Calculated properties

Calculations on selenium substituting for boron (Se(B)) in Rh2NiInB (P2/m) (1 in 6) with GGA-PBEsol yield a DOS within ~0.4 eV of E_F of 0.501 states/eV per atom. With HSE, we obtain for chromium substituting for tungsten (Cr(W)) in Ti3WAl2 (P4/mmm) (1 in 4) a DOS within ~0.4 eV of E_F of 0.426 states/eV per atom. Calculations on the neutral strontium vacancy (V(Sr)) in Sr3Nb4O12 (Im-3) (38-atom cell) with r2SCAN+SOC yield a DOS within ~0.4 eV of E_F of 0.153 states/eV per atom. Calculations on copper substituting for iron (Cu(Fe)) (14-fold site) in TiTa2Fe3 (P4/mmm) (1 in 12) with r²SCAN (remark: doubtful) yield a DOS within ~0.4 eV of E_F of 0.692 states/eV per atom, a spin polarization P close to the Fermi level of 35.03 %, a total spin moment m_s of the cell of 7.403 Bohr magnetons and a maximum site-projected spin moment of 1.565 Bohr magnetons. With LDA, we obtain for selenium substituting for sulfur (Se(S)) (3-fold site) in cubic Mo4GaS8 (12.5% Se) (remark: doubtful: the cells may differ in a second way, such as a distortion that only some of them made, so their differences needn't come from the stated change) a DOS within ~0.4 eV of E_F of 0.525 states/eV per atom. With GGA-PBEsol, we obtain for ordered Ta0.5Nb0.5Mo3 (P4/mmm) a DOS within ~0.4 eV of E_F of 0.522 states/eV per atom. Calculations on niobium substituting for titanium (Nb(Ti)) in TiTa5Al2C4 (P3m1) (1 in 4) with r2SCAN+SOC yield a DOS within ~0.4 eV of E_F of 0.261 states/eV per atom. With PBEsol+D3, we obtain for the neutral aluminum vacancy (V(Al)) (4-fold site) in Ca2GaAl2 (C2/m) (30-atom cell) a DOS within ~0.4 eV of E_F of 0.527 states/eV per atom. With HSE, we obtain for tin substituting for germanium (Sn(Ge)) in Ti4GeN3 (P6_3/mmc) (16.7% Sn) a DOS within ~0.4 eV of E_F of 0.362 states/eV per atom. Calculations on a neutral C interstitial in HfTa2Nb2C5 (C2/m) (30-atom cell) with HSE yield a DOS within ~0.4 eV of E_F of 0.239 states/eV per atom. Calculations on the neutral platinum vacancy (V(Pt)) (site 2 of 4) in Pt9Pd2Au (P4/mmm) (24-atom cell) with HSE yield a DOS within ~0.4 eV of E_F of 0.940 states/eV per atom. Calculations on the neutral aluminum vacancy (V(Al)) in Cu2ZnAlTe4 (I-42m) (32-atom cell) with GGA-PBEsol yield a DOS within ~0.4 eV of E_F of 0.537 states/eV per atom.